Calculated properties

## CrFeGe (P-62m)
PET-OMat-S (machine-learned potential) results
remark: doubtful: it relaxed to a cell whose proportions differ from the given one's by over 8%
Voigt–Reuss–Hill shear modulus: 67.36 GPa
Hill Young's modulus E_H: 169.1 GPa
elastic stiffness coefficient c11: 207.8 GPa
elastic stiffness coefficient c12: 49.75 GPa
elastic stiffness coefficient c13: 93.20 GPa
elastic stiffness coefficient c33: 149.0 GPa

## CoNiGe4 (P4/nmm)
MACE-MPA-0 (machine-learned potential) results
Voigt–Reuss–Hill shear modulus: 39.83 GPa
Hill Young's modulus E_H: 107.8 GPa
elastic stiffness coefficient c11: 173.5 GPa
elastic stiffness coefficient c12: 102.2 GPa
elastic stiffness coefficient c13: 91.29 GPa
elastic stiffness coefficient c33: 185.4 GPa

## LaIn2Sn (P4/mmm)
MACE-MPA-0 (machine-learned potential) results
Voigt–Reuss–Hill shear modulus: 28.25 GPa
Hill Young's modulus E_H: 70.98 GPa
elastic stiffness coefficient c11: 81.85 GPa
elastic stiffness coefficient c12: 39.31 GPa
elastic stiffness coefficient c13: 32.56 GPa
elastic stiffness coefficient c33: 67.59 GPa

## PbNbO₃ (Pm3̄m, No. 221)
SevenNet-l3i5 (machine-learned potential) results
Voigt–Reuss–Hill shear modulus: 61.86 GPa
Hill Young's modulus E_H: 165.0 GPa
elastic stiffness coefficient c11: 302.4 GPa
elastic stiffness coefficient c12: 96.93 GPa
elastic stiffness coefficient c44: 43.50 GPa
isotropic Poisson ratio (VRH): 0.334

## ordered FeSe₀.₂₅Te₀.₇₅ (P6̄m2, No. 187)
PET-OMat-S (machine-learned potential) results
Voigt–Reuss–Hill shear modulus: 22.23 GPa
Hill Young's modulus E_H: 53.66 GPa
elastic stiffness coefficient c11: 72.79 GPa
elastic stiffness coefficient c12: 26.67 GPa
elastic stiffness coefficient c13: 4.93 GPa
elastic stiffness coefficient c33: 61.39 GPa

## WRu₃N₄ (P3̄m1, No. 164)
PET-MAD-S 1.6 (machine-learned potential) results
Voigt–Reuss–Hill shear modulus: 63.85 GPa
Hill Young's modulus E_H: 173.8 GPa
elastic stiffness coefficient c11: 327.9 GPa
elastic stiffness coefficient c12: 233.6 GPa
elastic stiffness coefficient c13: 87.16 GPa
elastic stiffness coefficient c33: 409.3 GPa

## Zr₃W₃Sb₂ (R32, No. 155)
PET-MAD-S 1.6 (machine-learned potential) results
Voigt–Reuss–Hill shear modulus: 70.31 GPa
Hill Young's modulus E_H: 182.6 GPa
elastic stiffness coefficient c11: 245.0 GPa
elastic stiffness coefficient c12: 107.8 GPa
elastic stiffness coefficient c13: 106.3 GPa
elastic stiffness coefficient c33: 227.0 GPa

## Cs₂AgScCl₆ (P4/mmm, No. 123)
PET-MAD-S 1.6 (machine-learned potential) results
Voigt–Reuss–Hill shear modulus: 12.61 GPa
Hill Young's modulus E_H: 31.87 GPa
elastic stiffness coefficient c11: 59.15 GPa
elastic stiffness coefficient c12: 18.47 GPa
elastic stiffness coefficient c13: 9.52 GPa
elastic stiffness coefficient c33: 26.94 GPa

## Li₂BiAsO₆ (P4/m, No. 83)
MACE-MPA-0 (machine-learned potential) results
Voigt–Reuss–Hill shear modulus: 49.31 GPa
Hill Young's modulus E_H: 129.7 GPa
elastic stiffness coefficient c11: 173.5 GPa
elastic stiffness coefficient c12: 127.7 GPa
elastic stiffness coefficient c13: 48.22 GPa
elastic stiffness coefficient c33: 259.3 GPa

## Mn₂OSe (P4̄m2, No. 115)
PBEsol results
Voigt–Reuss–Hill shear modulus: 25.70 GPa
Hill Young's modulus E_H: 69.57 GPa
largest atomic spin magnetic moment: 3.250 μB

## Ga₂AlP₂Sb (P3m1, No. 156)
PBEsol results
Voigt–Reuss–Hill shear modulus: 38.62 GPa
Hill Young's modulus E_H: 97.93 GPa
elastic stiffness coefficient c11: 126.2 GPa
elastic stiffness coefficient c12: 46.41 GPa
elastic stiffness coefficient c13: 36.25 GPa
elastic stiffness coefficient c33: 142.5 GPa

## Sr₄SiIBr₃ (P4̄3m, No. 215)
PET-OMat-S (machine-learned potential) results
Voigt–Reuss–Hill shear modulus: 3.44 GPa
Hill Young's modulus E_H: 9.77 GPa
elastic stiffness coefficient c11: 30.98 GPa
elastic stiffness coefficient c12: 15.33 GPa
elastic stiffness coefficient c44: 1.84 GPa